gas-phase abstraction reaction of NbI5 with SiH3 to give NbI4 and SiH3I / ωB97M-V//ωB97X-D3(BJ) (remark: this method missed its lab check on transition metals' reaction enthalpies) / enthalpy of reaction at 298 K: -215.0 kJ/mol / Gibbs free energy of the products relative to the reactants at 100 °C and 1 bar: -220.4 kJ/mol / Gibbs free energy of the products relative to the reactants at 200 °C and 1 bar: -221.9 kJ/mol / Gibbs free energy of the products relative to the reactants at 300 °C and 1 bar: -223.5 kJ/mol / Gibbs free energy of the products relative to the reactants at 400 °C and 1 bar: -225.0 kJ/mol
reaction of MoF5 with SiH4 to form Mo(SiH3)F4 and HF in the gas phase / PBE0-D3(BJ)//ωB97X-D3(BJ) (remark: not checked against measurements) / ΔH‡(298 K) relative to separated reactants on the doublet surface: 121.2 kJ/mol
reaction [SiO(OH)3]⁻ + C3H6O3 ⇌ [Si(C3H4O3)(OH)3]⁻ + H2O in aqueous solution, ligand, in any protonation state: L-lactate / ωB97M-V/SMD//B3LYP-D4 with 12 explicit outer waters plus a DLPNO-CCSD(T) correction found without them (remark: not checked against measurements, and ωB97M-V/SMD's mean absolute error on binding constants is 1.8 log units) / decimal logarithm of the equilibrium constant K at 25 °C: 6.2
an interstitial N2 molecule in amorphous In-Zn oxide (In:Zn = 1:5), Fermi level at the conduction band minimum, against N2 gas / HISS (remark: a learned potential made the glass; not checked against measurements; without dispersion) / standard deviation σ of ΔEf(q = 0) over sites adjoining voids: 0.49 eV
amorphous InGaZnO4 quenched at 270 K/ps, In atom (bonded to 6 O; 3.59 Å from the defect) at an O vacancy holding two H (charge 0; as two H on metals; the missing O was bonded to 2 In, 1 Ga and 1 Zn; nearest metals Ga at 1.8 Å, In at 2.2 Å, In at 2.3 Å, Zn at 2.3 Å and In at 3.6 Å) / LAK on r2SCAN geometries (remark: such values missed their lab check, which had only other elements; a learned potential made the glass) / QCC C_Q for In-115: 91 MHz
gas-phase reaction SiF3(OMe) → SiHF3 + HCHO / r2SCAN-D4//PBE0-D3(BJ) (remark: not checked against measurements) / single-step barrier height in enthalpy at 298 K: 319.9 kJ/mol
Ag-doped Σ13 (320)[001] symmetric tilt GB in fcc Cu, on Cu sites, solute coverage 4.34 atoms/nm² / LAK + Landauer transport (remark: the same calculation in r2SCAN missed its lab check on pure metals' clean boundaries; may not be converged) / ΔRA relative to the clean boundary: 0.062 fΩ m² / AR: 0.182 fΩ m² / average reflection probability R: 17.5 % / area-normalized Landauer conductance: 0.9589 ×10¹⁵ S/m²
Ge(100)-(2×1)-H phase with all dimers doubly occupied as H–Ge–Ge–H, gain peak (mostly the antisymmetric C-H stretch of CH3 bonded to N; the lower in wavenumber of 2 such) in the infrared difference spectrum (after less before, reacting groups only, field normal to the surface, 20 cm-1 line width) of the step Ge-H* + Hf(NMe2)4 → Ge-Hf(NMe2)3* + HNMe2, supercell cross-section 1.3 nm² / r2SCAN+rVV10 (remark: not checked against measurements; this method's intensities are noisy on Si and Ge, and weak ones by twofold or more; the product may have lower forms) / IR intensity increase ΔI per cell, as one line of the same peak height: 100 km/mol
Al4Ca (space group No. 139) / RPBE + Boltzmann transport (remark: the same calculation in r2SCAN missed its lab check) / electron-phonon resistivity at 373 K along [100]: 24.9 micro-ohm cm / electrical resistivity due to phonon scattering at 373 K, current along c: 67.9 micro-ohm cm / phonon-limited electrical resistivity at 373 K, averaged over directions: 31.6 micro-ohm cm
O-substituted NiAl(100) (Al-terminated, one Al → O, site depth 5.7 Å), O moves off-site on relaxation / r2SCAN+rVV10 on rescaled rev-vdW-DF2 geometries (remark: the same calculation in rev-vdW-DF2 missed its lab check on pure metals; the clean slab may be magnetic) / O-for-Al substitutional energy with μ(O) = E(H2O, gas) − E(H2, gas) and μ(Al) = E(solid Al) per atom: 3.93 eV
graphite(0001), one impact of a neutral 14 eV Ar atom, incident at 60° from the normal, on a line that passes 1.62 Å from C at the top and 0.99 Å from C at the top, slab at 0 K, depths below the host's highest atom, negative above it / r2SCAN molecular dynamics (remark: one trajectory, not a mean) / depth of the projectile at t = 51.2 fs: -1.91 Å / depth of the projectile at t = 70.5 fs: -2.12 Å / depth of the projectile at t = 89.8 fs: -2.57 Å / depth of the projectile at t = 109 fs: -3.08 Å / depth of the projectile at t = 128.2 fs: -3.60 Å
w-aluminium nitride, Li-for-Al substitution, ground-state configuration in each charge state / r2SCAN (remark: not checked against measurements) / P_min (q = -2, EF at VBM), lowest principal value of the elastic dipole tensor Pij (P > 0 for expansion): -8.5 eV / middle eigenvalue of the elastic dipole tensor, charge state -2, EF at the valence band maximum (positive for lattice expansion): 13.0 eV / highest elastic dipole principal value for the defect with charge -2, Fermi level at the top of the valence band (expansion positive): 13.0 eV
a-InGaZnO (In:Ga:Zn = 4:2:3), O atom (bonded to 2 In and 1 Ga; 2.78 Å from the defect) at an O vacancy holding one H (charge +1; as H on metal; the missing O was bonded to 3 In; nearest metals In at 2.0 Å, In at 2.2 Å, In at 2.2 Å, Ga at 3.0 Å and Zn at 3.1 Å) / r2SCAN (remark: not checked against measurements; a learned potential made the glass; without the cell's charged background, about 0.2 eV higher per unit of positive charge; with the core hole its sign may differ) / O 1s binding energy shift without final-state effects, relative to the O average in the defect-free film: 0.04 eV / initial-state contribution to the O 1s binding energy shift, referenced to the same atom with no defect present: 0.41 eV
gas-phase dissociative electron attachment e⁻ + GeMe3(NMe2) → GeMe2(NMe2)⁻ + CH3 / PBE0-D3(BJ)//ωB97X-D3(BJ) (remark: not checked against measurements) / thermodynamic threshold (T = 0 K): 2.00 eV
ScCl3 + (CH3)3CNH2 → Sc((CH3)3CNH)Cl2 + HCl (protonolysis, gas phase) / ωB97X-D3(BJ) / d(Sc–N) of the new bond in the first product: 1.94 Å / Sc–N Mayer bond order in the first product (new bond): 1.00 / charge on Sc in the first product from Hirshfeld population analysis: 0.57 e / newly formed H–Cl bond distance in product 2: 1.28 Å / BO_Mayer(H–Cl) of the new bond in product 2: 0.99
OH-terminated a-WO3 (4.1 OH/nm²) as a model for tungsten native oxide, MoCl5 adsorbed, simulation cell cross-section 1.46 nm² / transition-state theory on optB88-vdW//r2SCAN+rVV10 (remark: not checked against measurements; one patch of a glass that a learned potential made) / Arrhenius activation energy for molecular desorption (250 °C): 1.34 eV / lg(k_des/s⁻¹), molecular desorption, T = 150 °C: 2.2 / lg(k_des/s⁻¹), molecular desorption, T = 250 °C: 5.3 / lg(k_des/s⁻¹), molecular desorption, T = 350 °C: 7.3 / lg(k_des/s⁻¹), molecular desorption, T = 450 °C: 8.8
YCuPb (space group No. 186), relaxed using the r2SCAN functional / r2SCAN + SOC / ballistic conductance per unit area across the (0001) plane: 0.0615 ×10¹⁵ S/m² / ballistic conductance per unit area across the (10-10) plane: 0.101 ×10¹⁵ S/m² / ballistic conductance per unit area across the (11-20) plane: 0.104 ×10¹⁵ S/m² / ballistic conductance per unit area across the (10-11) plane: 0.0950 ×10¹⁵ S/m²
bare NiSi(010), in the setting Pnma, whose b is the shortest axis, Ge atom (bonded to 3 H, and to 2 Ni of the surface) of intact adsorbed GeH4, coverage 0.89 per nm² / r2SCAN on r2SCAN+rVV10 geometries (remark: the thin slab distorts; the surface is metastable, as it has a lower form; partly dissociated, with a bond stretched by over 18%; at best metastable, as a reacted form is lower) / ground-state QTAIM charge of Ge: 1.03 e / Bader charge on Ge in the core-hole state, including the charge of the hole: 0.85 e / increase in the adsorbate's Bader electron population with the core hole (an overestimate of the charge transfer): 0.90
β-trisilicon tetranitride, Ti-for-Si substitution paired with a vacant N site, charge 0, spin 1/2, on the N site with 3 Si at a mean 1.73 Å, about Cs symmetry, nucleus: Si with 3 N at 1.73 to 1.77 Å, 2.66 Å from the atom with the most spin / r2SCAN on HSE06 geometries (remark: the isotropic part lacks core polarization) / ²⁹Si isotropic hyperfine coupling constant: -166 MHz / A_dip(²⁹Si) (A∥ = A_iso + 2A_dip): -14.0 MHz
a-InGaZnO (In:Ga:Zn = 4:1:1), In atom (with a share of the trapped electrons; neighbours O at 2.12, 2.17, 2.17, 2.33 and 2.47 Å; nearest metal In at 3.16 Å; 2.07 Å from the defect) at an O vacancy (charge 0; the missing O was bonded to 3 In and 1 Zn; nearest metals In at 1.7 Å, In at 2.1 Å, Zn at 2.3 Å, In at 2.4 Å and Zn at 3.3 Å) / r2SCAN (remark: not checked against measurements; a learned potential made the glass; it may ionize in a larger cell; with the core hole its sign may differ) / In 1s binding energy shift without final-state effects, relative to the In average in the defect-free film: 0.51 eV / initial-state contribution to the In 1s binding energy shift, referenced to the same atom with no defect present: 0.34 eV
Σ13 (320)[001] symmetric tilt grain boundary in CsCl-type RuAl / r2SCAN (remark: may depend on the cell's size) / min. Al-Al interatomic distance, d_min: 2.63 Å / shortest Al-Ru contact: 2.40 Å / min. Ru-Ru interatomic distance, d_min: 2.57 Å
5-layer stack of BN in Ab Bc Ab Ba Ab stacking, site order: bottom to top, uppercase = anion / rev-vdW-DF2 (remark: not checked against measurements) / average electrostatic potential at the atoms of layer 2 relative to those of layer 1 (layers numbered from the bottom): 157.2 mV / average electrostatic potential at the atoms of layer 3 relative to those of layer 2 (layers numbered from the bottom): -130.9 mV / average electrostatic potential at the atoms of layer 4 relative to those of layer 3 (layers numbered from the bottom): -3.7 mV / average electrostatic potential at the atoms of layer 5 relative to those of layer 4 (layers numbered from the bottom): -28.6 mV
wurtzite Al0.75Sc0.25N(0001) sandwiched between short-circuited Zr(0001) electrodes, film thickness 8 cation layers, ordered zigzag chains of the minor cation, hcp Zr constrained to the film's in-plane lattice, one domain / PBEsol on r2SCAN+rVV10 geometries (remark: the same calculation in r2SCAN+rVV10 missed its lab check; an interface reacted; includes any change in the interface's bonding) / change in electron Schottky barrier height on polarization reversal (P away from minus toward the electrode): -0.83 eV
ScSn2 (space group I41/amd), r2SCAN structure / r2SCAN + SOC / resistivity–mean free path product for transport along a, constant-λ approximation: 13.5 ×10⁻¹⁶ Ω m² / (ρ₀λ)_c, constant mean free path: 37.4 ×10⁻¹⁶ Ω m² / ratio λ/⟨σ⟩ of mean free path to direction-averaged conductivity (constant λ): 17.2 ×10⁻¹⁶ Ω m²
gas-phase ion-pair formation e⁻ + MoEt → Mo⁺ + C2H5⁻ + e⁻ / ωB97M-V//ωB97X-D3(BJ) (remark: not checked against measurements) / thermodynamic threshold (T = 0 K): 8.98 eV
CHNH2* → NH2* + CH* on Co/Si-terminated CoSi(100) / optB88-vdW//rev-vdW-DF2 (remark: the same calculation in rev-vdW-DF2 missed its lab check) / activation barrier relative to the adsorbed reactant: 1.30 eV
oxidative addition reaction Rh(CH2CHCH2)(CO) + H2O → RhH(CH2CHCH2)(OH)(CO) in the gas phase / transition-state theory with Eckart tunneling on PBE0-D3(BJ)//ωB97X-D3(BJ) (remark: the same calculation in ωB97M-V missed its lab check on rates; may be far slower at low pressure) / base-10 logarithm of the limiting high-pressure rate constant k∞ in cm³ molecule⁻¹ s⁻¹ at 100 °C: -20.7 / base-10 logarithm of the limiting high-pressure rate constant k∞ in cm³ molecule⁻¹ s⁻¹ at 200 °C: -19.2 / base-10 logarithm of the limiting high-pressure rate constant k∞ in cm³ molecule⁻¹ s⁻¹ at 300 °C: -18.2 / base-10 logarithm of the limiting high-pressure rate constant k∞ in cm³ molecule⁻¹ s⁻¹ at 400 °C: -17.5
clean tungsten (110) surface, reaction MoCl5 → MoCl4* + Cl* at a full inhibitor layer of aniline (bound by aniline → C6H6N* + ½ H2; 2.0 per nm²), less one molecule per cell,, simulation cell cross-section 1.48 nm² / r2SCAN+rVV10 / d(Mo–Cl) of the reacting pair at the TS: 2.91 Å / d(Mo–W) of the reacting pair at the TS: 2.66 Å / d(Cl–W) of the reacting pair at the TS: 2.46 Å
polar orthorhombic (Pca21) Hf0.5Zr0.5O2 with Ga on 3.12% of the cation sites and Ta on 3.12% of the cation sites, stress-free, one Hf15Zr15GaTaO64 SQS, homogeneous ferroelectric reversal along the tetragonal-mediated path / r2SCAN (remark: not checked against measurements) / polarization reversal barrier: 43.8 meV per formula unit / total energy change on polarization reversal with the dopant configuration frozen: 0.6 meV per formula unit / half the switched polarization along c: 49.6 μC/cm²
ABC-type thermal ALD of Mo on Mo(110) (A = MoH2Cp2, B = O2, C = H2), doses: 10 Pa for 2 s then 100 Pa for 10 s then 100 Pa for 10 s, with 5 s purges / a mean-field microkinetic model on rev-vdW-DF2 (worse than guessing on published processes) (remark: this model missed its lab check; the model has no sink for the precursor's carbon, so any that stays limits growth; saturation is unsure, as dense layers rebuild the surface; rests on which adsorbates are assumed to crowd each other; the precursor may go on decomposing, so the real window may end far lower; the film may be impure) / ALD window lower temperature limit, 50–400 °C scan: 375 °C
oxidative addition reaction MoCl4 + H2 → MoH2Cl4 in the gas phase / transition-state theory with Eckart tunneling on PW6B95-D3(BJ)//ωB97X-D3(BJ) (remark: the same calculation in ωB97M-V missed its lab check on rates; part of the path wasn't followed, so the barrier may be higher; needs a change of spin, so may be far slower; may be far slower at low pressure) / log10 of the singlet-channel high-pressure limiting rate coefficient in cm³ molecule⁻¹ s⁻¹ at 100 °C: -41.0 / log10 of the singlet-channel high-pressure limiting rate coefficient in cm³ molecule⁻¹ s⁻¹ at 200 °C: -34.9 / log10 of the singlet-channel high-pressure limiting rate coefficient in cm³ molecule⁻¹ s⁻¹ at 300 °C: -30.8 / log10 of the singlet-channel high-pressure limiting rate coefficient in cm³ molecule⁻¹ s⁻¹ at 400 °C: -28.0
the aqueous cleavage of the Si-N bond of SiF3-NHSiH3 (a cluster model of silicon nitride) by HF2⁻ with NH4⁺, 3 further explicit waters, etchant at 1 mol/L, its parts already together, associative path / ωB97M-V/SMD//B3LYP-D4 (remark: this method missed its lab check; the change with temperature is unreliable; rough, as its top isn't a saddle; ωB97M-V's Si-N barriers are far below those from measured etch rates) / maximum Gibbs energy rise from the reactants or any minimum to a later transition state at 80 °C: 39.4 kJ/mol / log₁₀(k_TST/s⁻¹) per bond (80 °C, [preassociated etchant] = 1 M): 7.0